Calculated properties

InGaZnO$_{4}$ in a low-density amorphous state at 4.75 g/cm³, O atom (bonded to 1 In and 2 Zn; 3.92 Å from the defect) at an O vacancy holding two H (charge +2; as one H on metal and a hydroxyl; the missing O was bonded to 2 In and 1 Ga; nearest metals Ga at 1.7 Å, In at 2.0 Å, In at 2.3 Å, In at 3.6 Å and Zn at 4.6 Å) by HSE06 on r2SCAN geometries (remark: such values missed their lab check; a learned potential made the glass) => NQCC C_Q for ¹⁷O 4.77 MHz